Simulation summary

DFT-r2SCAN run on MgVCr₂C₂ (P6₃/mmc, hexagonal), (0001) surface plane finished: surface formation energy = 1.5 J/m^2
DFT-r2SCAN run on CaPtGa₂O₅ (P2₁/m, monoclinic) finished: magnetization M = 0.0 μB/atom
r2SCAN+rVV10 run on ScMoSbO₆ (C2/c, monoclinic) finished: volume = 13 Å3/atom
DFT-r2SCAN run on Cu2Ga5O2N (R3m) finished: magnetization M = 0.0 μB/atom
DFT-r2SCAN run on CaYPt₂ (Cmcm, orthorhombic) finished: elastic shear modulus = 31 GPa, Young's modulus = 83 GPa
DFT-r2SCAN run on PdTaBO6 (P-1) finished: crystal density = 7.20 g cm⁻³, formation energy ΔE_cp relative to the most competing phases = 44 meV atom⁻¹, energy of cohesion = 5.98 eV per atom
DFT-r2SCAN run on Mn₂WGa (Fm3̄m, cubic) finished: volume = 14 Å3/atom
r2SCAN+rVV10 run on LaTiVO6 (P-1) finished: ΔE_f = -3.3 eV per atom
DFT-r2SCAN run on Nd₂Tb₄O₉ (P2/m, monoclinic) finished: crystal density = 8.26 g cm⁻³
r2SCAN+rVV10 run on NbMoO₅F (Pm, monoclinic) finished: magnetization M = 0.0 μB/atom
r2SCAN+U run on BeAlVO₄ (Pnma, orthorhombic) finished: elastic shear modulus = 136 GPa, Young's modulus = 339 GPa
DFT-r2SCAN run on SrO₂ (strontium peroxide) (R3̄, rhombohedral) finished: ΔE_f = -1.9 eV per atom; vs measured: SrO2 (I4/mmm): formation enthalpy -641.42 kJ/mol (298 K)